bare, unpassivated (1̄11) surface of the monoclinic polymorph of HfO₂, surface Hf atom (bonded to H and 6 O; 0.9 Å below the adsorbate-free surface's top heavy atom; one of 2 alike) beside intact adsorbed SiH4, coverage 0.76 per nm² by HSE06 ΔSCF on r²SCAN+rVV10 geometries (remark: its lab check passed, but had no case like this; at best metastable, as a reacted form is lower; less sure for a transition metal in a compound) -> Hf 4f7/2 BE shift from the substrate signal -0.10 eV